HgZnSeTe (Cc) by r²SCAN → atomic volume 28.7 Å³ per atom
Pb$_3$HgSe$_2$Te$_2$ (No. 38) by sX-LDA → computed electronic band gap 0.50 eV